- Au4GaSnSb2 (space group I4/mmm): DFT (r2SCAN) width of the hyperbolic region 0.00 eV, average interband ε₂ between 800 and 2500 nm 45
- Ca2AuSb (space group P4/mmm): r2SCAN+rVV10 width of the hyperbolic region 0.90 eV, average interband ε₂ between 800 and 2500 nm 15
- Cu4Zn2Ge (space group Cmmm): DFT (r2SCAN) width of the hyperbolic region 0.00 eV, average interband ε₂ between 800 and 2500 nm 45
- Pt5TlAs (space group P4/mmm): DFT (r2SCAN) width of the hyperbolic region 0.00 eV, average interband ε₂ between 800 and 2500 nm 39
- Ti2Ta2Ir (space group I4/mmm): DFT (r2SCAN) width of the hyperbolic region 0.00 eV, average interband ε₂ between 800 and 2500 nm 49
- Ca2AuAl3 (space group P63/mmc): DFT (r2SCAN) width of the hyperbolic region 0.00 eV, average interband ε₂ between 800 and 2500 nm 46
- Ag4Zn2Al3 (space group C2/m): DFT (r2SCAN) width of the hyperbolic region 0.00 eV, average interband ε₂ between 800 and 2500 nm 50
- La2RhIn6Sn2 (space group P4/mmm): DFT (r2SCAN) width of the hyperbolic region 0.00 eV, average interband ε₂ between 800 and 2500 nm 46
- La2RhGe6 (space group P-3m1): DFT (r2SCAN) width of the hyperbolic region 0.00 eV, average interband ε₂ between 800 and 2500 nm 41
- Y2Pd4CuAs3 (space group P-4m2): DFT (r2SCAN) width of the hyperbolic region 0.00 eV, average interband ε₂ between 800 and 2500 nm 32
- BaLa4Al5 (space group P4/mmm): DFT (r2SCAN) width of the hyperbolic region 0.00 eV, average interband ε₂ between 800 and 2500 nm 34
- CaLaCu (space group Cmcm): DFT (r2SCAN) width of the hyperbolic region 0.00 eV, average interband ε₂ between 800 and 2500 nm 37
- Y3RhPt2Zn2Sn (space group Amm2): DFT (r2SCAN) width of the hyperbolic region 0.00 eV, average interband ε₂ between 800 and 2500 nm 40
- Ca3Au7Si4 (space group Imm2): DFT (r2SCAN) width of the hyperbolic region 0.00 eV, average interband ε₂ between 800 and 2500 nm 30
- La2Cu4Al3Sn (space group P-4m2): DFT (r2SCAN) width of the hyperbolic region 0.00 eV, average interband ε₂ between 800 and 2500 nm 28
- BaTiIr (space group P4/nmm): DFT (r2SCAN) width of the hyperbolic region 0.00 eV, average interband ε₂ between 800 and 2500 nm 21
- AgGa4Al5 (space group C2/m): DFT (r2SCAN) width of the hyperbolic region 0.00 eV, average interband ε₂ between 800 and 2500 nm 115
- SrPd2InSi (space group P4/nmm): DFT (r2SCAN) width of the hyperbolic region 0.00 eV, average interband ε₂ between 800 and 2500 nm 35
- YRh2Ge2 (space group I4/mmm): DFT (r2SCAN) width of the hyperbolic region 0.00 eV, average interband ε₂ between 800 and 2500 nm 31
- Ca3Mg2Ag (space group Cmmm): DFT (r2SCAN) width of the hyperbolic region 0.00 eV, average interband ε₂ between 800 and 2500 nm 9.6
- Ca2Au2In3 (space group C2/m): DFT (r2SCAN) width of the hyperbolic region 0.00 eV, average interband ε₂ between 800 and 2500 nm 41
- SrMgAuZn2 (space group Imm2): DFT (r2SCAN) width of the hyperbolic region 0.00 eV, average interband ε₂ between 800 and 2500 nm 36
- Y3Au2Zn4 (space group C2/m): DFT (r2SCAN) width of the hyperbolic region 0.00 eV, average interband ε₂ between 800 and 2500 nm 36
- Ba2Ni2Ga (space group C2/c): DFT (r2SCAN) width of the hyperbolic region 0.00 eV, average interband ε₂ between 800 and 2500 nm 32
- Pd3Te2Se2 (space group C2/m): DFT (r2SCAN) width of the hyperbolic region 0.00 eV, average interband ε₂ between 800 and 2500 nm 56
- Y4Te2SeS (space group P2/m): r2SCAN+rVV10 width of the hyperbolic region 0.78 eV, average interband ε₂ between 800 and 2500 nm 23
- Sb4PTe7 (space group P-3m1): r2SCAN+rVV10 width of the hyperbolic region 0.00 eV, average interband ε₂ between 800 and 2500 nm 64
- Ca2Pt4CuGa3 (space group P-4m2): DFT (r2SCAN) width of the hyperbolic region 0.00 eV, average interband ε₂ between 800 and 2500 nm 44
- LaPt2Zn (space group Pmmn): DFT (r2SCAN) width of the hyperbolic region 0.31 eV, average interband ε₂ between 800 and 2500 nm 25
- Mg2Ni3Zn (space group R-3m): DFT (r2SCAN) width of the hyperbolic region 0.00 eV, average interband ε₂ between 800 and 2500 nm 45
- Y2Pd4GaSn3 (space group P-4m2): DFT (r2SCAN) width of the hyperbolic region 0.00 eV, average interband ε₂ between 800 and 2500 nm 29
- SrPdGa (space group P-6m2): DFT (r2SCAN) width of the hyperbolic region 0.04 eV, average interband ε₂ between 800 and 2500 nm 17